First-principles data

Compound & Symmetry & System & Theory & Result \\
\hline
monoclinic AlY2Si2 & C2/m & neutral Al-on-Y antisite defect (AlY), supercell of 35 atoms & r²SCAN+SOC & DOS within ~0.4 eV of EF 0.392 states/eV per atom \\
Hg2ZnSeTe2 & I-4m2 & (100) surface, 9.0 Å film & LDA & ionization potential (IP) 5.38 eV \\